Calculations on Pt2SSe3 [P3m1] (uniaxial [11-20] strain of -1.2%) with PBE+D3(BJ) (remark: doubtful) yield a density of states within about 0.2 eV of the Fermi energy of 0.201 states/eV per atom. Calculations on CsPbCl2Br perovskite [P4/mmm] ((100) plane strained biaxially by +2.4%) with PBE yield a lattice constant c of 6.177 Å, a crystallographic density Dx of 3.947 g/cm³, an average distance from each atom to its closest neighbor of 3.162 Å, a shortest Cs–X distance (X in the first shell) of 4.090 Å, a longest Cs–neighbour distance in the first coordination sphere of 4.262 Å and a strain along the (100) plane normal of -0.719 %. With WC, we obtain for SrSnZr2O6 [Pmm2] a mean atomic volume of 14.2 Å^3/atom. Calculations on CaSn2Sb2 [P-3m1] with PET-OMAD-S (machine-learned potential) yield a mean atomic volume of 30.6 Å^3/atom. Calculations on Ag11CuSn4 [Pmm2] (-1.2% biaxial strain in the (001) plane) with LDA (remark: doubtful: the k-mesh, or the interpolation on it, may be too coarse) yield a density of states within about 0.4 eV of the Fermi energy of 0.259 states/eV per atom. Calculations on Sn4Ge2SeTe5 [P3m1] (+3% biaxial strain in the (0001) plane) with PBEsol yield a theoretical energy gap of 0.00 eV. With PBEsol, we obtain for AlNb3 [Fm-3m] a lowest optical phonon frequency at Γ (imaginary shown as negative) of 102.6 1/cm. Measurements on LaS (Fm-3m) find a bulk modulus of 83 GPa (fcc). With PET-MAD-S 1.6 (machine-learned potential), we obtain for rock-salt lanthanum monosulfide [Fm-3m] a bulk elastic modulus of 92 GPa. Calculations on NbWO4 [Cmmm] (under 2 GPa) with PBEsol yield a theoretical energy gap of 0.00 eV. With HSE06@PBE, we obtain for In2AlAs3 [Pm] (uniaxial [100] strain of +2.4%) a theoretical lowest direct band-gap energy E_dir of 0.811 eV. Calculations on Pb7S6Se [R3m] with LDA (remark: doubtful: it relaxed to a cell whose proportions differ from the given one's by over 8%) yield an enthalpy of formation of -0.35 eV atom⁻¹. Calculations on iron [Im-3m] (AFM, alternating (001) planes) with PBEsol (remark: doubtful: it includes the strain energy of another functional's geometry) yield a relative energy vs. the run started from ferromagnetic order of 448.1 meV per Fe atom.